1. H-phase AlCTi2, Zn-on-Al substitution (Zn(Al)), doped with 12.5% zinc: DFT-PBEsol lattice constant a 3.037 Å, lattice constant c 13.65 Å, mean distance from the doped site to its 12 nearest neighbours 2.951 Å, change in volume per atom -0.069 %
2. GeN4Si2 (P2_1/m), (010) face, slab thickness = 7.5 Å: MACE-MPA-0 (machine-learned potential) surface energy 2.29 J/m²
3. Li5Mg (P-62m): RPBE (remark: doubtful: it includes the strain energy of another functional's geometry) energy of formation -0.02 eV per atom
4. PtSiZr (F-43m), (110) face, slab thickness = 6.4 Å: rev-vdW-DF2 (remark: doubtful: it includes the strain energy of another functional's geometry) surface energy 2.24 J/m²
5. Ni2PdSi8Ti5 (Pm): DFT-PBE density of states within about 0.4 eV of the Fermi level 0.480 states/eV per atom, energy of mixing from Ti5Pd3Si8 and Ti5Ni3Si8 in the Pm structure 27.05 meV/atom
6. NbMoSe4 (Cm), sheet, 1 layer: PBE+D3(BJ) cleavage energy 0.64 J/m²
7. zinc-blende GeSi: DFT (r2SCAN) volume 21.5 Å³ per atom
8. AgInSn (P3m1), (11-20) face, slab thickness = 5.1 Å: DFT-PBEsol work function 4.17 eV
9. indium niobate (P2/c), Sn-on-Nb substitution (Sn(Nb)), 1/4 substitution: B3LYP calculated gap between filled and empty levels 0.000 eV, net spin moment of the cell 1 μB, largest spin moment on one atom 0.295 μB
10. ScAlIn2O6 (R3): DFT-PBE energy of formation -2.37 eV per atom
11. Al8SbAs5Bi2 (I-42m): PW91 (remark: doubtful: it includes the strain energy of another functional's geometry) energy of formation -0.31 eV per atom
12. fluorite-type Al2Cu (Fm-3m): DFT (r2SCAN) density of states within about 0.4 eV of the Fermi level 0.287 states/eV per atom
13. Sb2Te3 (Pnma), sheet, 1 layer: PBE+D3(BJ) mean distance to the nearest neighbour 2.920 Å, height between the outermost atoms 6.589 Å, lattice constant a 4.238 Å, lattice constant b 10.35 Å
14. Br3Cl3Ti2 (R3), atomically thin sheet, 1L: PBE+D3(BJ) cleavage energy 0.24 J/m²
15. HgSe2Zn (P3m1): LAK calculated smallest direct gap 0.534 eV
16. Cd2Cu4SSn2Te7 (Cm): hybrid DFT (HSE06) (remark: doubtful: it includes the strain energy of another functional's geometry) energy of mixing from Cu2CdSnTe4 and Cu2CdSnS4 in the I-42m structure 15.78 meV/atom